Calculated properties

formula & symmetry & system & method & remark & energy of substitution [eV] \\
\hline
As$_4$GaIn$_3$ & #38 & $\mathrm{Ge_{As}}$ defect (site 4 of 5), substitution level 1/16 & r²SCAN+rVV10 & doubtful: it includes the strain energy of another functional's geometry & 1.4 \\
Mg$_2$Pd$_3$Sc$_3$ & #193 & $\mathrm{Ti_{Sc}}$ defect, substitution level 1/12 & r2SCAN & - & 0.9 \\
Cl$_6$Fr$_2$Ta & #225 & $\mathrm{Br_{Cl}}$ defect, substitution level 1/24 & PBEsol & - & 0.4 \\
InSbTe$_2$ & - & $\mathrm{Se_{Te}}$ defect (5-fold site) in a sheet, substitution level 1/16 & SevenNet-0 (machine-learned potential) & - & -0.3 \\
Y2Co5Ni5 & Pmmm & Pt substituting for Ni (next to 4 Co and 4 Ni), 1 in 10 & HSE06 & doubtful: the cells may be in different spin or electronic states, so their differences needn't come from the stated change & -1.2 \\
C11b Cr2Al & I4/mmm & Rh substituting for Cr, 1 in 18 & MACE-MPA-0 (machine-learned potential) & - & -0.9 \\
S$_3$SrY$_2$ & #164 & $\mathrm{P_{S}}$ defect (next to 6 Y), substitution level 1/12 & HSE06 & - & 0.2 \\
Zr3Pt5 & P4/mmm & Y substituting for Zr (14-fold site), 1 in 12 & PBEsol & doubtful & 0.2 \\
N$_6$Nb$_4$TaV & #146 & $\mathrm{Fe_{V}}$ defect, substitution level 1/4 & PBEsol & - & 2.4 \\
C$_4$Mo$_2$NbSi & #156 & $\mathrm{As_{C}}$ defect (next to 3 Nb and 1 Si), substitution level 1/16 & OFR2 & doubtful: it includes the strain energy of another functional's geometry & 0.9 \\
Fe$_3$Mn$_{13}$ & #38 & $\mathrm{Zn_{Fe}}$ defect (next to 2 Fe and 10 Mn), substitution level 1/6 & HSE06 & doubtful: it relaxed to a cell whose proportions differ from the given one's by over 8% & 0.1 \\
Ca$_3$InNa$_3$P$_4$ & #186 & $\mathrm{Sr_{Na}}$ defect, substitution level 1/12 & PBEsol & - & -0.3 \\
Co3PtAl4 & P4/mmm & Si substituting for Al, 1 in 16 & BEEF-vdW & doubtful: it includes the strain energy of another functional's geometry & 0.5 \\
Ge$_2$Si$_5$Sn$_5$ & #6 & $\mathrm{Pb_{Sn}}$ defect (next to 1 Ge and 3 Sn), substitution level 1/10 & PET-OMat-S (machine-learned potential) & - & 0.6 \\
STeTi & #10 & $\mathrm{Se_{Te}}$ defect, substitution level 1/8 & rVV10 & - & -0.6 \\
HgKTeTl & #216 & $\mathrm{Bi_{Te}}$ defect, substitution level 1/8 & r2SCAN & - & 1.9 \\
Ca3Rh8In & R3m & Pt substituting for Rh (site 2 of 4), 1 in 32 & AM05 & doubtful: it includes the strain energy of another functional's geometry & -1.0 \\
Al$_3$Ru$_2$ & #139 & $\mathrm{Au_{Al}}$ defect (next to 6 Al and 8 Ru), substitution level 1/15 & HSE06 & doubtful: it includes the strain energy of another functional's geometry & 2.9 \\
Cd$_3$Se$_2$Te & #44 & $\mathrm{S_{Se}}$ defect, substitution level 1/10 & MACE-MPA-0+D3(BJ) (machine-learned potential) & - & -0.2 \\
Cu$_4$Se$_5$Te & #59 & $\mathrm{Sb_{Se}}$ defect (next to 4 Cu), substitution level 1/20 & HSE06 & doubtful: it includes the strain energy of another functional's geometry & 0.8 \\
BPd$_2$ & #58 & $\mathrm{In_{Pd}}$ defect, substitution level 1/16 & r2SCAN & - & 1.4 \\
calcite-type FeBO3 & R-3c & Sn substituting for Fe, 1 in 8 & PBEsol & - & -1.2 \\
BN$_2$Zr$_4$ & #11 & $\mathrm{As_{N}}$ defect, substitution level 1/8 & HSE06 & - & 3.3 \\
As$_5$BGa$_2$In$_2$ & #119 & $\mathrm{P_{As}}$ defect (next to 4 Ga), substitution level 1/25 & r2SCAN & - & -0.1 \\